DFT results

Within spin-polarized r2SCAN+rVV10 on geometries relaxed without spin, (0001)-oriented WZ Al0.67Sc0.33N between two shorted SrRuO3(001) electrodes terminated by RuO2 planes (8 cation planes thick, ordered alloy with zigzag chains of the rarer cation, cubic perovskite SrRuO3 strained to fit the film, single domain) (remark: the same calculation in HSE06 missed its lab check; the electrode is strained by up to 6.2%; an electrode reconstructed; an interface reacted; a band edge is near the Fermi level in r2SCAN+rVV10, so carriers may spill into the film) is found to have an electron Schottky barrier height with polarization pointing away from the interface of 2.79 eV, an electron SBH at the interface on the head side of the polarization vector of 1.41 eV, a p-type SBH (polarization away from the interface) of 0.05 eV and a Φp (P pointing toward the interface) of 1.42 eV.
a shorted FeCAP made of (001)-oriented Pca21 Hf0.5Zr0.5O2 and Mo(110) electrodes (8 cation planes thick, ordered alloy, bcc Mo strained to fit the film, abrupt single-domain model, polarization counted from cubic fluorite, with 1/2 O removed for each outermost cation at its top interface, polarized toward the top interface) was studied in RPBE on r2SCAN+rVV10 geometries (remark: the same calculation in HSE06 missed its lab check), where its electron Schottky barrier height with polarization pointing away from the interface equals 1.40 eV, its electron SBH at the interface on the head side of the polarization vector equals 0.85 eV, its p-type SBH (polarization away from the interface) equals 2.75 eV and its Φp (P pointing toward the interface) equals 3.31 eV.
Within TASK on r2SCAN+rVV10 geometries, a shorted FeCAP made of (111)-oriented Pca21 Hf0.5Zr0.5O2 and Ru(0001) electrodes (6 cation planes thick, ordered alloy, hcp Ru strained to fit the film, abrupt single-domain model, polarization counted from cubic fluorite, with 1 O removed for each outermost cation at its top interface, polarized away from the top interface) (remark: the same calculation in HSE06 missed its lab check) is found to have an electron Schottky barrier height with polarization pointing away from the interface of 1.85 eV, an electron SBH at the interface on the head side of the polarization vector of 2.34 eV, a p-type SBH (polarization away from the interface) of 3.46 eV and a Φp (P pointing toward the interface) of 2.98 eV.
Within spin-polarized r2SCAN+rVV10 on geometries relaxed without spin, a shorted capacitor of wurtzite AlN (0001) between NbO2-ended SrNbO3(001) electrodes (8 cation planes thick, cubic perovskite SrNbO3 strained to fit the film, abrupt single-domain model) (remark: the same calculation in HSE06 missed its lab check; the electrode is strained by up to 5.7%; an electrode reconstructed) is found to have an electron Schottky barrier height with polarization pointing away from the interface of 2.45 eV, an electron SBH at the interface on the head side of the polarization vector of 2.08 eV, a p-type SBH (polarization away from the interface) of 2.47 eV and a Φp (P pointing toward the interface) of 2.84 eV.
tetragonal-phase (P4mm) PbTiO3(001) with SrO-terminated SrRuO3(001) top and bottom contacts shorted together (17 cation planes thick, ending in TiO2, at -2% biaxial strain, cubic perovskite SrRuO3 strained to fit the film, abrupt single-domain model) was studied in TASK on r2SCAN+rVV10 geometries (remark: the same calculation in HSE06 missed its lab check; sensitive to spin; carriers spilled into the film in r2SCAN+rVV10, so barriers and fields reflect a pinned band edge, not the interface), where its electron Schottky barrier height with polarization pointing away from the interface equals 2.15 eV, its electron SBH at the interface on the head side of the polarization vector equals -0.49 eV, its p-type SBH (polarization away from the interface) equals 0.34 eV and its Φp (P pointing toward the interface) equals 2.97 eV.
Within PBEsol on r2SCAN+rVV10 geometries, t-PbTiO3(001) (space group P4mm) between TiN(001) electrodes in short circuit (17 cation planes thick, ending in PbO, rock-salt TiN strained to fit the film, abrupt single-domain model) (remark: the same calculation in HSE06 missed its lab check; the electrode is strained by up to 8.1%; carriers spilled into the film in r2SCAN+rVV10, so barriers and fields reflect a pinned band edge, not the interface) is found to have an electron Schottky barrier height with polarization pointing away from the interface of -0.12 eV, an electron SBH at the interface on the head side of the polarization vector of -0.07 eV, a p-type SBH (polarization away from the interface) of 1.82 eV and a Φp (P pointing toward the interface) of 1.76 eV.
a shorted capacitor of polar (Pca21) Hf0.5Zr0.5O2 (001) between W(110) electrodes (8 cation planes thick, ordered alloy, bcc W strained to fit the film, abrupt single-domain model, polarization counted from cubic fluorite, with 1 O removed for each outermost cation at its top interface, polarized away from the top interface) was studied in r2SCAN+rVV10 (remark: the same calculation in HSE06 missed its lab check), where its electron Schottky barrier height with polarization pointing away from the interface equals 1.52 eV, its electron SBH at the interface on the head side of the polarization vector equals 1.93 eV, its p-type SBH (polarization away from the interface) equals 3.11 eV and its Φp (P pointing toward the interface) equals 2.70 eV.
a shorted metal-ferroelectric-metal structure of Pca2_1 HfO2(001) with Ta-terminated TaC(111) as top and bottom electrodes (8 cation planes thick, rock-salt TaC strained to fit the film, abrupt single-domain model, polarization counted from cubic fluorite) was studied in HSE06 band edges on the r2SCAN+rVV10 line-up (remark: this method missed its lab check), where its electron Schottky barrier height with polarization pointing away from the interface equals 1.81 eV, its electron SBH at the interface on the head side of the polarization vector equals 2.43 eV, its p-type SBH (polarization away from the interface) equals 4.36 eV and its Φp (P pointing toward the interface) equals 3.74 eV.
a w-Al0.67Sc0.33N(0001) capacitor (Rh(110) electrodes, shorted, V = 0) (8 cation planes thick, ordered alloy with zigzag chains of the rarer cation, fcc Rh strained to fit the film, abrupt single-domain model) was studied in TASK on r2SCAN+rVV10 geometries (remark: the same calculation in HSE06 missed its lab check; the electrode is strained by up to 5.0%), where its electron Schottky barrier height with polarization pointing away from the interface equals 2.40 eV, its electron SBH at the interface on the head side of the polarization vector equals 1.38 eV, its p-type SBH (polarization away from the interface) equals 1.29 eV and its Φp (P pointing toward the interface) equals 2.31 eV.
a short-circuited CoAl/BaTiO3/CoAl (001) heterostructure with Co-terminated CoAl and with BaTiO3 in the tetragonal P4mm phase (17 cation planes thick, ending in BaO, CsCl-type CoAl strained to fit the film, abrupt single-domain model) was studied in PBEsol with a finer k-mesh on r2SCAN+rVV10 geometries (remark: the same calculation in HSE06 missed its lab check; sensitive to spin; carriers spilled into the film in r2SCAN+rVV10, so barriers and fields reflect a pinned band edge, not the interface), where its electron Schottky barrier height with polarization pointing away from the interface equals 0.43 eV, its electron SBH at the interface on the head side of the polarization vector equals -0.14 eV, its p-type SBH (polarization away from the interface) equals 1.38 eV and its Φp (P pointing toward the interface) equals 1.95 eV.
Within spin-polarized r2SCAN+rVV10 on geometries relaxed without spin, the short-circuited Al/KNbO3/Al heterostructure (tetragonal P4mm film, all layers (001)-oriented) (16 cation planes thick, ending in NbO2 below and KO above, fcc Al strained to fit the film, abrupt single-domain model, polarized away from the top interface) (remark: the same calculation in HSE06 missed its lab check; an electrode reconstructed; sensitive to the k-mesh; carriers spilled into the film in r2SCAN+rVV10, so barriers and fields reflect a pinned band edge, not the interface) is found to have an electron Schottky barrier height with polarization pointing away from the interface of -0.04 eV, an electron SBH at the interface on the head side of the polarization vector of -0.45 eV, a p-type SBH (polarization away from the interface) of 2.02 eV and a Φp (P pointing toward the interface) of 2.43 eV.
a shorted capacitor of tetragonal (P4mm) BaTiO3 (001) between RuO2-ended SrRuO3(001) electrodes (17 cation planes thick, ending in BaO, cubic perovskite SrRuO3 strained to fit the film, abrupt single-domain model) was studied in RPBE on r2SCAN+rVV10 geometries (remark: the same calculation in HSE06 missed its lab check; sensitive to spin; a band edge may be pinned at the Fermi level), where its electron Schottky barrier height with polarization pointing away from the interface equals 0.86 eV, its electron SBH at the interface on the head side of the polarization vector equals 0.15 eV, its p-type SBH (polarization away from the interface) equals 1.03 eV and its Φp (P pointing toward the interface) equals 1.73 eV.
a shorted metal-ferroelectric-metal structure of Pca2_1 Hf0.5Zr0.5O2(001) with Ta-terminated TaN(111) as top and bottom electrodes (8 cation planes thick, ordered alloy, rock-salt TaN strained to fit the film, abrupt single-domain model, polarization counted from cubic fluorite) was studied in PBEsol with a finer k-mesh on r2SCAN+rVV10 geometries (remark: the same calculation in HSE06 missed its lab check; an electrode reconstructed), where its electron Schottky barrier height with polarization pointing away from the interface equals 0.88 eV, its electron SBH at the interface on the head side of the polarization vector equals 1.47 eV, its p-type SBH (polarization away from the interface) equals 3.18 eV and its Φp (P pointing toward the interface) equals 2.59 eV.
a short-circuited LaNiO3(001)/Hf0.5Zr0.5O2(001)/LaNiO3(001) capacitor with a polar Pca2_1 film and NiO2-terminated electrodes (8 cation planes thick, ordered alloy, cubic perovskite LaNiO3 strained to fit the film, abrupt single-domain model, polarization counted from cubic fluorite) was studied in RPBE on r2SCAN+rVV10 geometries (remark: the same calculation in HSE06 missed its lab check; the electrode is strained by up to 6.2%; an electrode reconstructed; a band edge is near the Fermi level in r2SCAN+rVV10, so carriers may spill into the film), where its electron Schottky barrier height with polarization pointing away from the interface equals 4.10 eV, its electron SBH at the interface on the head side of the polarization vector equals 3.83 eV, its p-type SBH (polarization away from the interface) equals 0.05 eV and its Φp (P pointing toward the interface) equals 0.32 eV.
the short-circuited Ag/PbZr0.5Ti0.5O3/Ag heterostructure (tetragonal P4mm film, all layers (001)-oriented) (17 cation planes thick, ending in (Zr,Ti)O2, ordered alloy, fcc Ag strained to fit the film, abrupt single-domain model) was studied in TASK on r2SCAN+rVV10 geometries (remark: the same calculation in HSE06 missed its lab check; sensitive to the k-mesh; a band edge is near the Fermi level in r2SCAN+rVV10, so carriers may spill into the film), where its electron Schottky barrier height with polarization pointing away from the interface equals 2.08 eV, its electron SBH at the interface on the head side of the polarization vector equals 0.32 eV, its p-type SBH (polarization away from the interface) equals 1.34 eV and its Φp (P pointing toward the interface) equals 3.11 eV.
Within r2SCAN+rVV10, a shorted capacitor of tetragonal (P4mm) BaTiO3 (001) between Cr(001) electrodes (17 cation planes thick, ending in BaO, bcc Cr strained to fit the film, abrupt single-domain model, polarity named as it started) (remark: the same calculation in HSE06 missed its lab check; the film lost most of its polarization as it relaxed; carriers spilled into the film in r2SCAN+rVV10, so barriers and fields reflect a pinned band edge, not the interface; rough, as the potential in the film isn't linear) is found to have an electron Schottky barrier height with polarization pointing away from the interface of -0.46 eV, an electron SBH at the interface on the head side of the polarization vector of -0.47 eV, a p-type SBH (polarization away from the interface) of 2.61 eV and a Φp (P pointing toward the interface) of 2.62 eV.